At the r²SCAN level, the point defect C<sub>i</sub><sup>0</sup> in C3 Hf4 O1 in Cmmm, orthorhombic (32 atoms per supercell, pure elements as reference) shows a formation energy of 3.74 eV.
At the SevenNet-0 (machine-learned potential) level, a neutral Mg-on-In antisite in Mg2InN in R-3m (28-atom cell, from the pure elements) shows a formation energy of 0.02 eV.
At the BEEF-vdW level, the point defect V<sub>S</sub><sup>0</sup> (site 6 of 6) in Cd1 S3 Zn2 in Cm, monoclinic (36 atoms per supercell, pure elements as reference) (remark: doubtful: it includes the strain energy of another functional's geometry) shows a formation energy of 1.54 eV.
At the HSE level, the point defect H<sub>i</sub><sup>0</sup> in Co1 K3 N6 O12 in Fm-3, cubic (44 atoms per supercell, pure elements as reference) (remark: doubtful: it includes the strain energy of another functional's geometry) shows a formation energy of 0.61 eV.